Calculated properties

| Compound | Symmetry | System | Method | Average volume per atom [Å³/atom] |
|---|---|---|---|---|
| NbMoO5 | Amm2 | -1% strain applied along the [001] axis | SevenNet-0 (machine-learned potential) | 14.1 |